Calculated properties

B1 Co9 (Cmcm), double counting: fixed, bands: pbesol, kelvin: 600 by PBEsol+DMFT at 600 K with a fixed double counting, paramagnetic => band gap of the paramagnetic state from DMFT 0.0 eV, mass renormalisation factor within DMFT 3.60, γ per formula unit (DMFT) 413.7 mJ/(mol K²), largest long-lived local moment along one axis in paramagnetic DMFT 1.24 μB, largest DMFT instantaneous local moment m_inst along the spin quantisation axis 1.74 μB
CrPdAl3 (P3m1), double counting: fixed, kelvin: 600 by PBEsol+DMFT at 600 K with a fixed double counting, paramagnetic => band gap of the paramagnetic state from DMFT 0.0 eV, largest long-lived local moment along one axis in paramagnetic DMFT 3.30 μB, largest DMFT instantaneous local moment m_inst along the spin quantisation axis 3.58 μB
C1 Ga2 Nb4 (Fd-3m) by PBEsol+DMFT at 600 K with a fixed double counting, paramagnetic => band gap of the paramagnetic state from DMFT 0.0 eV, mass renormalisation factor within DMFT 1.10, γ per formula unit (DMFT) 5.9 mJ/(mol K²), largest DMFT instantaneous local moment m_inst along the spin quantisation axis 1.75 μB, largest long-lived local moment along one axis in paramagnetic DMFT 0.10 μB
Co3 Cr1 Si4 Sm2 (P-4m2), j: 0.62, double counting: fixed, bands: r2scan, kelvin: 600 by r2SCAN+DMFT at 600 K with J = 0.62 eV and a fixed double counting, paramagnetic (remark: 4f levels left out; 4f moments left out) => band gap of the paramagnetic state from DMFT 0.0 eV, largest long-lived local moment along one axis in paramagnetic DMFT 1.61 μB, largest DMFT instantaneous local moment m_inst along the spin quantisation axis 2.44 μB
Nb3 Se6 Te2 Ti1 V1 (P63/mmc), double counting: fixed, kelvin: 600 by PBEsol+DMFT at 600 K with a fixed double counting, paramagnetic => band gap of the paramagnetic state from DMFT 0.0 eV, mass renormalisation factor within DMFT 1.71, γ per formula unit (DMFT) 16.6 mJ/(mol K²), largest long-lived local moment along one axis in paramagnetic DMFT 0.64 μB, largest DMFT instantaneous local moment m_inst along the spin quantisation axis 1.89 μB
Co15 Cr1 Sc8 (R-3m), double counting: fixed, bands: pbesol, kelvin: 600 by PBEsol+DMFT at 600 K with a fixed double counting, paramagnetic => band gap of the paramagnetic state from DMFT 0.0 eV, mass renormalisation factor within DMFT 1.73, γ per formula unit (DMFT) 141.2 mJ/(mol K²), local magnetic moment at long times in dynamical mean-field theory 1.92 μB, equal-time local moment from DMFT 2.75 μB
Cr1 S2 (P-3m1), double counting: fixed, bands: r2scan, kelvin: 600 by r2SCAN+DMFT at 600 K with a fixed double counting, paramagnetic => band gap of the paramagnetic state from DMFT 0.0 eV, local magnetic moment at long times in dynamical mean-field theory 2.29 μB, equal-time local moment from DMFT 2.79 μB
Ir2 Ni1 (Immm) by PBEsol+DMFT at 600 K with a fixed double counting, paramagnetic => band gap of the paramagnetic state from DMFT 0.0 eV, mass renormalisation factor within DMFT 1.20, γ per formula unit (DMFT) 8.1 mJ/(mol K²), largest DMFT instantaneous local moment m_inst along the spin quantisation axis 1.04 μB, largest long-lived local moment along one axis in paramagnetic DMFT 0.10 μB
Si1 Ti3 (P42/n), double counting: fixed, bands: pbesol, kelvin: 600 by PBEsol+DMFT at 600 K with a fixed double counting, paramagnetic => band gap of the paramagnetic state from DMFT 0.0 eV, mass renormalisation factor within DMFT 1.22, γ per formula unit (DMFT) 12.8 mJ/(mol K²), largest long-lived local moment along one axis in paramagnetic DMFT 0.23 μB, largest DMFT instantaneous local moment m_inst along the spin quantisation axis 1.67 μB
mackinawite (FeS) (P4/nmm), double counting: fixed, bands: r2scan, kelvin: 600 by r2SCAN+DMFT at 600 K with a fixed double counting, paramagnetic => band gap of the paramagnetic state from DMFT 0.0 eV, largest long-lived local moment along one axis in paramagnetic DMFT 0.76 μB, largest DMFT instantaneous local moment m_inst along the spin quantisation axis 2.09 μB; vs experimental value: FeS (P-62c): band gap = 0.1 eV (p-type)
C5 Ca2 Co5 Lu3 (P42), double counting: fixed, bands: r2scan, kelvin: 600 by r2SCAN+DMFT at 600 K with a fixed double counting, paramagnetic => band gap of the paramagnetic state from DMFT 0.0 eV, largest long-lived local moment along one axis in paramagnetic DMFT 0.60 μB, largest DMFT instantaneous local moment m_inst along the spin quantisation axis 1.48 μB
TiNb5Mn9Sn5 (I-4), double counting: fixed, bands: r2scan, kelvin: 600 by r2SCAN+DMFT at 600 K with a fixed double counting, paramagnetic => band gap of the paramagnetic state from DMFT 0.0 eV, largest long-lived local moment along one axis in paramagnetic DMFT 1.03 μB, largest DMFT instantaneous local moment m_inst along the spin quantisation axis 2.30 μB